DFT results

DFT-r2SCAN predicts that V_Ni (q = 0) (13-fold site) in Ni5Si2 in Cccm, #66 (supercell of 28 atoms) has a density of states within about 0.4 eV of the Fermi level of 0.560 states/eV per atom. OFR2 gives Pd3Cu2Au3 in Amm2, #38 a density of states within about 0.4 eV of the Fermi level of 0.545 states/eV per atom. TPSS gives NbMoN2 in P63/mmc a density of states within about 0.4 eV of the Fermi level of 0.285 states/eV per atom. PBEsol+SOC predicts that Nb substituting for U in UPd2Ga in Pnma (25% Nb) has a density of states within about 0.4 eV of the Fermi level of 1.415 states/eV per atom, a net spin moment of the cell of 5.042 μB, a largest spin moment on one atom of 1.630 μB and a largest orbital moment on one atom, in size of 2.495 μB.